[r²SCAN] La3O4Se3Yb [No. 38]: V/N = 20 A^3/atom
[r²SCAN] BaCa4Mg [No. 51]: saturation magnetization = 0.005 T, Fermi-level spin polarization = 5 %
[r²SCAN] RuSnTi [No. 62]: μ_Ti = 0.34 μB, μ_Ru = -0.03 μB
[r²SCAN] CoRh3Pt [Cmcm]: enthalpy of formation = 0.0 eV/atom